formula & theory & remark & result \\
\hline
dissociation of adsorbed cyclo[CH$_2$CH$_2$CH$_2$CH$_2$CH$_2$CH$_2$] into cyclo[CH$_2$CH$_2$CH$_2$CH$_2$CH$_2$CH]* and H* on Mo(111) & harmonic transition-state theory on rev-vdW-DF2 & this method missed its lab check on barriers & log10(k$_f$/s⁻¹) at 200 °C 8.1; log10(k$_f$/s⁻¹) at 300 °C 8.9; log10(k$_f$/s⁻¹) at 400 °C 9.4; log10 of the reverse rate constant in s⁻¹ at 300 °C, per site at unit coverages 5.9; log10 of the reaction probability per gas-surface collision at 300 °C -1.3 \\
CCC(C)CCHCO* fragmentation step giving CHCC(C)CC* + CO* on an Ru(10$\bar{1}$1) slab & harmonic transition-state theory on r2SCAN+rVV10//rev-vdW-DF2 & the same calculation in rev-vdW-DF2 missed its lab check on barriers & log10(k$_f$/s⁻¹) at 200 °C 6.3; log10(k$_f$/s⁻¹) at 300 °C 7.6; log10(k$_f$/s⁻¹) at 400 °C 8.6; log10 of the reverse rate constant in s⁻¹ at 300 °C, per site at unit coverages -0.5 \\